Q: What does r2SCAN+rVV10 give for thiophene adsorbed on amorphous SiO2 with 4.1 F per nm² (coverage 0.69 per nm², intact) (remark: one small patch, and a learned potential made the glass; the surface is metastable, as it has a lower form)?
A: The deformation energy of the substrate is 0.01 eV, the adsorbate preparation energy is 0.00 eV, the interaction term of the adsorption energy, with adsorbate and surface in their deformed geometries is -0.51 eV and the adsorption energy contribution from nonlocal vdW correlation is -0.38 eV.

Q: What does PBEsol give for polar orthorhombic (Pca21) ZrO2 with Ca on 3.12% of the cation sites and compensating vacancies on 1.56% of the O sites ((001)-oriented film at -1% biaxial strain, single Zr31CaO63 special quasirandom structure) (remark: not checked against measurements)?
A: The calculated band gap (counting any defect levels) is 3.51 eV.

Q: What does RPBE on r2SCAN+rVV10 geometries give for one Ti atom on defect-free freestanding single-layer GaS (remark: the same calculation in r2SCAN+rVV10 missed its lab check; a lower state that displaces an atom of the sheet isn't counted)?
A: The binding energy at the most stable site, relative to the free atom (positive = bound) is 1.93 eV.

Task: estimate the HSE06 ΔSCF on r2SCAN geometries result for a Cl–F defect pair (Cl_O–F_i) in monoclinic ZrO2 (charge 0, on the O site with 3 Zr at 2.05 to 2.16 Å, atom: Zr with 6 O at 2.05 to 2.34 Å, 1 F at 2.35 Å and 1 Cl at 2.90 Å, 2.2 Å from the defect) (remark: such values missed their lab check, which had only other elements).
Answer: ΔE_B(Zr 3d) relative to the perfect crystal 0.38 eV

Q: What does r2SCAN give for an In atom (bonded to 6 O at 2.07 to 2.28 Å) in a-InGaZnO (In:Ga:Zn = 3:1:1) (quenched sample no. 2, free of defects) (remark: such values missed their lab check, which had only other elements; a learned potential made the glass)?
A: The ¹¹⁵In quadrupole coupling C_Q (eQV_zz/h) is -209 MHz and the electric-field-gradient (EFG) asymmetry η is 0.38.

Task: estimate the DD-r2SCAN result for a Co dopant on a Si site in zinc-blende Si0.5Ge0.5 (ordered-alloy cell, N↑ − N↓ equivalent to 1 μB with defect charge 0 and 2 μB with defect charge -1) (remark: may be a broken-symmetry spin state; such values missed their lab check).
Answer: Franck–Condon energy E_FC in final charge state 0, from the ground-state geometry of initial charge state -1 0.06 eV, dimensionless Huang–Rhys coupling constant S for the defect relaxing in charge state 0 from its charge -1 geometry 4.3, effective phonon energy ħΩ in charge state 0, along the 0/-1 configuration coordinate 13 meV, Franck–Condon energy E_FC in final charge state -1, from the ground-state geometry of initial charge state 0 0.08 eV, dimensionless Huang–Rhys coupling constant S for the defect relaxing in charge state -1 from its charge 0 geometry 5.5 and effective phonon energy ħΩ in charge state -1, along the 0/-1 configuration coordinate 14 meV

Q: What does B3LYP-D4/C-PCM give for the second transition state in the aqueous cleavage of the Si-Si bond of Si(OH)3-SiH3 (a cluster model of silicon) by HF2⁻ (no further explicit waters, etchant at 1 mol/L, associative path; at this point: Si-Si breaks and 2 H transfers)?
A: The length of the Si–Si bond to the leaving group is 3.339 Å and the imag. freq. (abs. value) is 88 1/cm.

Q: What does r2SCAN with HSE06 band edges give for Ar at an interstitial site in GaAs (remark: a lower state may be missing)?
A: The only stable charge state q is 0.00 e.

Q: What does r2SCAN+rVV10 give for HfCl4 adsorbed on a full inhibitor layer of butylamine (bound by BuNH2 → C4H10N* + ½ H2; 2.5 per nm²), less one molecule per cell, on bare Ru(0001) (1.57 nm² cell) (remark: not checked against measurements)?
A: The molecular ΔE_ads (negative for binding) is -3.04 eV.

Task: estimate the rev-vdW-DF2 result for the band of the O-H stretch of hydrogen-bonded OH bonded to three Zn (4 modes per cell) on hydroxylated (10-10) surface of wurtzite ZnO (3.0 terminal OH/nm², 3.0 bridging OH/nm², 3.0 H2O/nm²) (cell area 1.3 nm²) (remark: such values missed their lab check in r2SCAN+rVV10).
Answer: harmonic band position averaged over modes with intensities as weights 3001 1/cm

Q: What does r2SCAN+rVV10 give for Ag/Cu(111) (single adatom)?
A: The d_min(adatom–Cu) at the lowest-energy adsorption site is 2.54 Å, the h_ad at the global-minimum site (zero at the clean surface's outermost atom) is 2.05 Å, the q_Bader at the most stable adsorption site is 0.02 e, the magnitude of the adatom's Hirshfeld magnetic moment (spin only) at the lowest-energy site is 0.00 μB and the hcp versus fcc hollow energy difference, hcp minus fcc is 0.008 eV.

Q: What does CCSD(T)//ωB97X-D3(BJ) give for the gas-phase electron-impact dissociative ionization GaHI + e⁻ → I⁺ + GaH + 2e⁻ (remark: not checked against measurements)?
A: The thermochemical onset at 0 K is 11.86 eV.

Task: estimate the ωB97M-V//ωB97X-D3(BJ) result for gaseous FCO (name: fluoroformyl radical).
Answer: change in cation energy upon geometry optimization from the neutral structure -2.02 eV and change in the anion's energy on relaxing from the neutral's geometry (the anion is much stretched) -0.97 eV

Task: estimate the HSE06-D3(BJ)//r2SCAN+rVV10 result for the etch step (*Si)SiF3 + HF(g) → *SiH + SiF4(g) (HF breaking the last Si-Si back bond; once the site has reacted with 2 F2) on Si(111) whose top-layer Si atoms each carry one F (1.15 nm² surface cell) (remark: not checked against measurements; an adsorbed atom starts beneath the surface).
Answer: reactant adsorption energy before reaction (negative means binding) -0.15 eV, ΔE_r from isolated reactants to desorbed products -1.85 eV, reaction energy from the separated reactants to the adsorbed products, before desorption -2.15 eV and desorption energy of the volatile product 0.30 eV

Task: estimate the DD-PBE0 on HSE06 geometries result for As on Hf's site in monoclinic HfO2 [P21/c] (charge -2, spin 1/2, about C1 symmetry, nucleus: Hf with 7 O at 1.96 to 2.27 Å, 3.29 Å from the atom with the most spin) (remark: this charge is never the stable one).
Answer: integrated spin magnetization in the atom's Voronoi volume 0.004 electrons

Q: What does a collision-limit estimate on r2SCAN-D4//PBE0-D3(BJ) give for the gas-phase reaction [MoF5]2 → 2 MoF5 (remark: not checked against measurements; a ground state's spin is unsure)?
A: The log10 of an upper bound on the high-pressure rate constant in s⁻¹ at 200 °C is 7.4, the log10 of an upper bound on the high-pressure rate constant in s⁻¹ at 300 °C is 9.6 and the log10 of an upper bound on the high-pressure rate constant in s⁻¹ at 400 °C is 11.1.

Task: estimate the B2GP-PLYP-D3(BJ)//ωB97X-D3(BJ) result for the gas-phase dissociative ionization e⁻ + AlMe(OH) → AlMe + OH⁺ + 2 e⁻ (remark: not checked against measurements).
Answer: thermochemical onset at 0 K 16.93 eV

Q: What does PBE0-D3(BJ)//ωB97X-D3(BJ) give for the gas-phase ion-pair formation e⁻ + Ru(OMe)2 → Ru(OMe)⁺ + OCH3⁻ + e⁻ (remark: not checked against measurements)?
A: The thermochemical onset at 0 K is 9.23 eV.

Q: What does PBE0-D3(BJ) give for gaseous Zr(OH)3?
A: The molecular dipole moment is 0.01 D, the energy of the highest occupied molecular orbital is -4.51 eV, the calculated E_LUMO − E_HOMO is 3.31 eV, the vibrational zero-point energy is 96.0 kJ mol⁻¹, the standard molar entropy S°_m(298 K) is 359 J/(mol K) and the harmonic wavenumber of the most intense infrared absorption is 4019 1/cm.

Q: What does r2SCAN give for an O atom (bonded to 1 Ga and 2 Zn; 3.93 Å from the defect) at interstitial H (charge +1; as a hydroxyl; nearest metals Zn at 2.4 Å, Zn at 2.4 Å, Zn at 2.6 Å, Zn at 2.8 Å and Zn at 2.8 Å) in amorphous gallium zinc oxide with an atomic Ga:Zn ratio of 1:5 (remark: such values missed their lab check; a learned potential made the glass; includes a lasting rearrangement of the glass)?
A: The ¹⁷O quadrupole coupling C_Q (eQV_zz/h) is 5.33 MHz and the electric-field-gradient (EFG) asymmetry η is 0.24.

Task: estimate the r2SCAN+rVV10 result for Li/Ti co-substituted wurtzite AlN with cation-site fractions of 4.17% Li and 8.33% Ti (fully relaxed, one Al42Ti4Li2N48 SQS, uniform switching through the layered hexagonal (P6_3/mmc) structure) (remark: this method missed its lab check; real films switch at far lower fields).
Answer: intrinsic coercive field for forward switching, from the steepest slope of the energy path 22.7 MV/cm and intrinsic coercive field for backward switching, from the steepest slope of the energy path 22.5 MV/cm

Q: What does ωB97X-D3(BJ) give for the post-reaction complex of the ligand exchange MoO2Br2 + Si2H6 → MoH(O)2Br + SiH3SiH2Br in the gas phase (singlet state)?
A: The ΔS with respect to the free reactants at 298 K and 1 bar is -147.9 J/(mol K) and the net charge of the first reactant fragment from Hirshfeld population analysis is -0.03 e.

Q: What does r2SCAN-D4//ωB97X-D3(BJ) give for the gas-phase dissociative electron attachment e⁻ + MoCl4Br → MoCl4 + Br⁻ (remark: not checked against measurements)?
A: The thermochemical onset at 0 K is -1.82 eV.

Task: estimate the r2SCAN result for an O atom (bonded to 1 In, 1 Ga and 1 Zn; 3.58 Å from the defect) at interstitial H (charge -1; as a hydroxyl; nearest metals Zn at 2.4 Å, Ga at 2.5 Å, Zn at 2.6 Å, Ga at 2.7 Å and Zn at 2.7 Å) in a-InGaZnO (In:Ga:Zn = 1:2:1) (remark: not checked against measurements; a learned potential made the glass; it may ionize in a larger cell; metals trap two of the electrons, and in HSE06 such forms are almost never as stable as charge +1; without the cell's charged background, about 0.2 eV higher per unit of positive charge; with the core hole its sign may differ).
Answer: initial-state O 1s binding energy relative to the average for oxygen in the defect-free film -0.30 eV and ΔE_B(O 1s, initial state) with respect to the same site in the defect-free cell -0.12 eV